## aqueous [Zr(C5H7O2)2(H2O)4]²⁺, square antiprismatic, singlet, ligand bound by 4 carbonyl O; ligand, in any protonation state: acetylacetonate
ωB97M-V/SMD//B3LYP-D4 with no outer waters results
lowest Wiberg bond order from Zr to the ligand's carbonyl O: 0.53
highest Wiberg bond order from Zr to the ligand's carbonyl O: 0.55
lowest Wiberg bond order from Zr to water: 0.31
highest Wiberg bond order from Zr to water: 0.34